Compound, System, Theory, Remark, Result
bare Ru(0001), "tricarbonyl(2,3-dimethylbutadiene)ruthenium adsorbed on a full inhibitor layer of aniline (bound by aniline → C6H6N* + ½ H2; 1.9 per nm²), 1.57 nm² cell", transition-state theory on optB88-vdW//r²SCAN+rVV10, not checked against measurements; it binds more strongly between the inhibitors; with estimated vibrations, "Arrhenius activation energy for molecular desorption (250 °C) 0.83 eV; 150 °C rate constant for desorption as the intact molecule, as log10(k/s⁻¹) 8.5; 250 °C rate constant for desorption as the intact molecule, as log10(k/s⁻¹) 10.4; 350 °C rate constant for desorption as the intact molecule, as log10(k/s⁻¹) 11.7"
a-HfO2 slab with 6.7 surface OH per nm², "acetylacetone (enol) adsorbed, supercell area of 1.19 nm²", transition-state theory on HSE06-D3(BJ)//r²SCAN+rVV10, not checked against measurements; one patch of a glass that a learned potential made, "Arrhenius activation energy for molecular desorption (250 °C) 1.33 eV; 150 °C rate constant for desorption as the intact molecule, as log10(k/s⁻¹) 2.2; 250 °C rate constant for desorption as the intact molecule, as log10(k/s⁻¹) 5.2; 350 °C rate constant for desorption as the intact molecule, as log10(k/s⁻¹) 7.2; 450 °C rate constant for desorption as the intact molecule, as log10(k/s⁻¹) 8.7"
bare tungsten(110), "MoOCl4 adsorbed on a full inhibitor layer of pyridine (bound by pyridine → C5H4N* + ½ H2; 4.7 per nm²), supercell area of 1.48 nm²", transition-state theory on optB88-vdW//r²SCAN+rVV10, "not checked against measurements; each molecule is taken to wait as the bound ion; the adsorbed precursor is ionized, so this holds only at about one per cell; with estimated vibrations", "Arrhenius activation energy for molecular desorption (400 °C) 2.28 eV; 250 °C rate constant for desorption as the intact molecule, as log10(k/s⁻¹) -5.4; 400 °C rate constant for desorption as the intact molecule, as log10(k/s⁻¹) -0.5; 550 °C rate constant for desorption as the intact molecule, as log10(k/s⁻¹) 2.6"
a-SiO2 slab with 4.1 surface OH per nm², "bis(cyclopentadienyl)dihydridomolybdenum adsorbed on a full inhibitor layer of bis(dimethylamino)dimethylsilane (bound by SiMe2(NMe2)2 + H* → SiC4H12N* + C2H7N; 2.1 per nm²), less one molecule per cell,, supercell area of 1.45 nm²", transition-state theory on optB88-vdW//r²SCAN+rVV10, not checked against measurements; one patch of a glass that a learned potential made; the reference layer relaxed to a lower form; the slab has a lower form; with estimated vibrations, "Arrhenius activation energy for molecular desorption (250 °C) 0.91 eV; 150 °C rate constant for desorption as the intact molecule, as log10(k/s⁻¹) 6.2; 250 °C rate constant for desorption as the intact molecule, as log10(k/s⁻¹) 8.3; 350 °C rate constant for desorption as the intact molecule, as log10(k/s⁻¹) 9.7"
"amorphous Si3N4 film surface with NH2 and NH site densities of 4.3 and 4.3 nm⁻², respectively", "TiCl4 adsorbed on a full inhibitor layer of acetylacetone (enol) (bound by Hacac + NH2* → C5H7O2* + NH3; 3.4 per nm²), supercell area of 1.16 nm²", transition-state theory on r²SCAN+rVV10, not checked against measurements; one patch of a glass that a learned potential made; the slab has a lower form; with estimated vibrations, "Arrhenius activation energy for molecular desorption (250 °C) 0.97 eV; log10 A (s⁻¹), molecular desorption, 250 °C 17.1; 150 °C rate constant for desorption as the intact molecule, as log10(k/s⁻¹) 5.5; 250 °C rate constant for desorption as the intact molecule, as log10(k/s⁻¹) 7.7; 350 °C rate constant for desorption as the intact molecule, as log10(k/s⁻¹) 9.2"
TiN(100) (clean surface), "(cyclopentadienyl)trimethoxohafnium adsorbed, supercell area of 1.16 nm²", transition-state theory on rev-vdW-DF2//r²SCAN+rVV10, not checked against measurements; crowded by its periodic images, "Arrhenius activation energy for molecular desorption (250 °C) 2.79 eV; 150 °C rate constant for desorption as the intact molecule, as log10(k/s⁻¹) -10.4; 250 °C rate constant for desorption as the intact molecule, as log10(k/s⁻¹) -4.0; 350 °C rate constant for desorption as the intact molecule, as log10(k/s⁻¹) 0.3; 450 °C rate constant for desorption as the intact molecule, as log10(k/s⁻¹) 3.4"
amorphous Al2O3 with 7.2 OH per nm², "MoCl5 adsorbed on a full inhibitor layer of ethanol (bound by EtOH + OH* → C2H5O* + H2O; 5.4 per nm²), less one molecule per cell,, 1.11 nm² cell", transition-state theory on r²SCAN+rVV10, not checked against measurements; one patch of a glass that a learned potential made; the slab has a lower form; with estimated vibrations, "Arrhenius activation energy for molecular desorption (400 °C) 0.84 eV; log10 A (s⁻¹), molecular desorption, 400 °C 19.4; 250 °C rate constant for desorption as the intact molecule, as log10(k/s⁻¹) 11.3; 400 °C rate constant for desorption as the intact molecule, as log10(k/s⁻¹) 13.1"
bare molybdenum(110), "1-octanethiol adsorbed, supercell area of 1.54 nm²", transition-state theory on rev-vdW-DF2//r²SCAN+rVV10, this method missed its lab check on desorption, "Arrhenius activation energy for molecular desorption (250 °C) 2.24 eV; 150 °C rate constant for desorption as the intact molecule, as log10(k/s⁻¹) -7.0; 250 °C rate constant for desorption as the intact molecule, as log10(k/s⁻¹) -1.8; 350 °C rate constant for desorption as the intact molecule, as log10(k/s⁻¹) 1.6; 450 °C rate constant for desorption as the intact molecule, as log10(k/s⁻¹) 4.1"
"Cu2O(100) with a bridging OH density of 5.6 nm⁻², as a model of the native oxide on Cu", "bis(dimethylamino)dimethylsilane adsorbed, supercell area of 1.43 nm²", transition-state theory on HSE06-D3(BJ)//r²SCAN+rVV10, not checked against measurements, "Arrhenius activation energy for molecular desorption (250 °C) 0.99 eV; 150 °C rate constant for desorption as the intact molecule, as log10(k/s⁻¹) 7.4; 250 °C rate constant for desorption as the intact molecule, as log10(k/s⁻¹) 9.7; 350 °C rate constant for desorption as the intact molecule, as log10(k/s⁻¹) 11.2; 450 °C rate constant for desorption as the intact molecule, as log10(k/s⁻¹) 12.3"